Formula & Case & Method & Remark & Isotropic ²⁹Si hyperfine coupling a [MHz] & Axial ²⁹Si hyperfine coupling b (A∥ = a + 2b) [MHz] \\
\hline
diamond cubic Si & point defect Ru$_{\mathrm{i}}$, charge +1, spin 1/2, about D2d symmetry, nucleus: Si with 4 Si at 2.36 Å, 6.11 Å from the atom with the most spin, mean of 8 alike & HSE06 & the isotropic part lacks core polarization & -1.44 & -0.57 \\